Calculated properties

B1 yttrium monobismuthide, (001)-oriented surface, t_film = 12.7 Å | r²SCAN+rVV10 | density of states within about 0.2 eV of the Fermi energy 0.087 states/eV per atom
monoclinic FePTe3 in C2/m, monoclinic | DFT-r2SCAN (remark: doubtful) | density of states within about 0.2 eV of the Fermi energy 0.410 states/eV per atom